| Compound | Symmetry | Functional | Remark | Magnetization M [μB/atom] |
|---|---|---|---|---|
| stannite CuZn₂InSe₄ | - | HSE06+D3 | - | 0.00 |
| SrCaLaBiO6 | Pc | r2SCAN+rVV10 | - | 0.00 |
| SrGa(BO₃)F₂ | P6̄2c, hexagonal | DFT (r2SCAN) | - | 0.00 |
| YCo3Ni2 | Cmmm | DFT (r2SCAN) | - | 0.92 |
| ordered Sn₀.₅Si₀.₅C | Pna2₁, orthorhombic | r2SCAN+rVV10 | - | 0.00 |
| Cu4HfTe4 | I-42m | DFT (r2SCAN) | - | 0.00 |
| WTe₃O₁₂ | P1̄, triclinic | r2SCAN+rVV10 | - | 0.00 |
| CaGeTe₂ | Pm, monoclinic | DFT (r2SCAN) | - | 0.00 |
| YVO₄ | I4₁/amd, tetragonal | DFT (r2SCAN) | - | 0.00 |
| Tm4NiIn | F-43m | DFT (r2SCAN) | 4f moments left out | 0.00 |
| PdSO₃ | P2₁/m, monoclinic | r2SCAN+rVV10 | - | 0.00 |
| CaWO4 | I41/a | DFT (r2SCAN) | - | 0.00 |
| MgNi₅B₂ | Immm, orthorhombic | DFT (r2SCAN) | - | 0.00 |
| MgHgZn₂Te₄ | I4̄2m, tetragonal | r2SCAN+rVV10 | - | 0.00 |
| Cu₂HgGeTeS₃ | Cm, monoclinic | hybrid DFT (HSE06) | - | 0.00 |
| Mg₆GeO₈ | Fm3̄m, cubic | HSE06+D3 | - | 0.00 |
| Cd3Nb2O8 | Cmce | hybrid DFT (HSE06) | - | 0.00 |
| gray As | R3̄m, rhombohedral | r2SCAN+D4 | - | 0.00 |
| TaW4 | I4/m | DFT (r2SCAN) | - | 0.00 |
| LiScGe₂O₆ pyroxene | - | DFT (r2SCAN) | - | 0.00 |
| BaIn₄Te₇ | Pc, monoclinic | r2SCAN+rVV10 | - | 0.00 |
| NiC2O4 | P21/c | r2SCAN+U | - | 0.00 |
| ScInTe₃ | R3m, rhombohedral | hybrid DFT (HSE06) | - | 0.00 |
| GaS | R3̄m, rhombohedral | r2SCAN+D4 | - | 0.00 |
| Nb2Te2Se | P21/m | DFT (r2SCAN) | - | 0.00 |
| MgGa₂GeN₄ | Pmn2₁, orthorhombic | DFT (r2SCAN) | - | 0.00 |
| Rh₂TeO₆ | Pnnm, orthorhombic | r2SCAN+U | - | 0.00 |
| CdP₂ | Pna2₁, orthorhombic | r2SCAN+rVV10 | - | 0.00 |
| Na₃HgF₇ | P1, triclinic | DFT (r2SCAN) | the magnetic order is undecided | 0.00 |
| Mg₂(BO₃)F | Pnma, orthorhombic | DFT (PBEsol) | - | 0.00 |
| Y6FeSi2S14 | P3 | DFT (r2SCAN) | the magnetic order is undecided | 0.17 |
| BiAlO₃ | Pcca, orthorhombic | hybrid DFT (HSE06) | - | 0.00 |